First-principles data

| Compound | Symmetry | System | Functional | Electron work function [eV] |
|---|---|---|---|---|
| C1 N3 Nb2 V2 | Cm, #8 | (010) surface, 6.1 Å film | revPBE | 3.41 |
| As2 Mo1 V1 | P-3m1, #164 | (10-10) surface, 5.7 Å film | PBE | 4.68 |